First-principles data

orthorhombic SrPbHf2O6 [Amm2]
functional: PET-OMat-S+D3(BJ) (machine-learned potential)
V/N: 13.9 Å3/atom

cubic K2InBO4 [F-43m]
functional: MS2
me*: 0.40 m₀

B2 CaCd
functional: LDA
V/N: 25.8 Å3/atom

cubic ZrN, +2.4% (001) biaxial strain
functional: WC
minimum optical phonon frequency ω_min at the Γ point (imaginary modes negative): 422.0 cm^-1